Simulation summary

## Si(111):H (1 H per top Si) after H → Cl exchange at 7.8 sites/nm², recoil ejection of SiCl from the surface, one run with SiCl recoiling as a unit at an initial 8.435 eV along the outward normal, bound to the surface by 3 Si–Si bonds, its Si starting 2.06 Å below the uppermost atom, 1.15 nm² supercell at 0 K
r2SCAN molecular dynamics results
magnetic moment within the SiCl's atomic spheres (at 10.16 fs): 0.00 μB
magnetic moment within the SiCl's atomic spheres (at 21.43 fs): 0.00 μB
magnetic moment within the SiCl's atomic spheres (at 36.61 fs): 0.00 μB
magnetic moment within the SiCl's atomic spheres (at 53.55 fs): 0.15 μB
magnetic moment within the SiCl's atomic spheres (at 78.44 fs): 0.10 μB
magnetic moment within the SiCl's atomic spheres (at 106.33 fs): 0.12 μB